DFT results

* alpha-trisilicon tetranitride, interstitial Na (Na_i), in the growth that favours it most, with chemical potentials relative to the elements of -0.59 eV for Na: r2SCAN with HSE06 band edges (remark: a lower state may be missing; not checked against measurements) E_f(q = +1, EF = E_VBM) -2.79 eV, formation energy ΔEf with the Fermi level at the center of the bandgap 0.28 eV
* aluminium nitride, interstitial K (K_i), in the growth that favours it most, with chemical potentials relative to the elements of 0 eV for K: r2SCAN with HSE06 band edges (remark: a lower state may be missing; not checked against measurements) E_f(q = +1, EF = E_VBM) 6.23 eV, formation energy ΔEf with the Fermi level at the center of the bandgap 9.03 eV
* cristobalite-like GeSe2 (I-42d), Al on Ge's site, in the growth that favours it most, with chemical potentials relative to the elements of -2.48 eV for Al and -0.9 eV for Ge: r2SCAN+rVV10 with HSE06 band edges + a polaron self-interaction correction (remark: not checked against measurements) E_f(q = 0, EF = E_VBM) 0.86 eV
* cubic yttrium(III) oxide (Ia-3), Cu atom occupying an Y lattice site (CuY), on the 8a site with 6 O neighbours at a mean 2.28 Å, with the pure elements as reservoirs: hybrid DFT (HSE06) (remark: a hybrid suits this metal reservoir poorly; not checked against measurements) E_f(q = -2, EF = E_VBM) 14.93 eV
* zinc(II) oxide, Cl atom occupying an O lattice site (ClO), in the growth that favours it most, with chemical potentials relative to the elements of -2.07 eV for Cl and -3.28 eV for O: r2SCAN with HSE06 band edges (remark: not converged with the cell's size; not checked against measurements) E_f(q = +1, EF = E_VBM) -1.76 eV, formation energy ΔEf with the Fermi level at the center of the bandgap -0.49 eV
* ferroelectric lithium metatantalate, Ru atom occupying a Li lattice site (RuLi), in the growth that favours it most, with chemical potentials relative to the elements of 0 eV for Ru and -2.96 eV for Li: r2SCAN with HSE06 band edges (remark: not checked against measurements) E_f(q = +3, EF = E_VBM) -7.59 eV, E_f(q = +2, EF = E_VBM) -5.01 eV, E_f(q = +1, EF = E_VBM) -2.02 eV, E_f(q = -1, EF = E_VBM) 7.33 eV, formation energy ΔEf with the Fermi level at the center of the bandgap 0.43 eV
* HfZrO4 (P21), Gd on Zr's site, an ordered alloy, in the growth that favours it most, with chemical potentials relative to the elements of -7.92 eV for Gd and -9.04 eV for Zr: r2SCAN with HSE06 band edges + a polaron self-interaction correction (remark: the guest's 4f shell is frozen; not checked against measurements) E_f(q = 0, EF = E_VBM) 1.87 eV
* monoclinic hafnium dioxide, Al atom occupying a Hf lattice site (AlHf), in the growth that favours it most, with chemical potentials relative to the elements of -6.62 eV for Al and -9.21 eV for Hf: r2SCAN with HSE06 band edges (remark: not checked against measurements) E_f(q = +1, EF = E_VBM) 1.81 eV, E_f(q = -1, EF = E_VBM) 3.77 eV, formation energy ΔEf with the Fermi level at the center of the bandgap 0.93 eV